We ran DFT-LDA on trigonal HfSi$_{7}$C$_{4}$Ge$_{4}$ (P3m1) and found that its density of states within about 0.4 eV of the Fermi level is 0.296 states/eV per atom.
When LiSr2InSb2 (Pmn21) (+1.5% shear strain between [010] and [001]) is calculated with DFT (PBEsol), the density of states within about 0.4 eV of the Fermi level is 0.300 states/eV per atom.
When Mo3ReS4Se4 (P3m1) ((0001) biaxial strain, ε = +1%) is calculated with r2SCAN+rVV10 (remark: doubtful), the density of states within about 0.4 eV of the Fermi level is 0.277 states/eV per atom.
When CaHfAu10 (P6/mmm) is calculated with vdW-DF2, the density of states within about 0.4 eV of the Fermi level is 0.479 states/eV per atom.
We ran PBE+D3 on Bi2Te (P-3m1) (remark: doubtful) and found that its density of states within about 0.4 eV of the Fermi level is 0.514 states/eV per atom.
When HfW3Mo2N6 (C2/m) (-2.4% biaxial strain in the (001) plane) is calculated with DFT (PBE), the density of states within about 0.4 eV of the Fermi level is 0.377 states/eV per atom, the energy relative to the unstrained cell is 27.93 meV/atom and the mean in-plane stress, positive in tension is -18.00 GPa.
We ran DFT (r2SCAN) on orthorhombic Nb$_{3}$TiO$_{8}$ (Cmmm) and found that its density of states within about 0.4 eV of the Fermi level is 0.373 states/eV per atom, its shear modulus (Hill average) is 106.9 GPa and its Young's modulus (Hill average) is 281.4 GPa.
We ran DFT (PBEsol) on orthorhombic IrPdSi$_{2}$ (Pmm2) and found that its density of states within about 0.4 eV of the Fermi level is 0.308 states/eV per atom.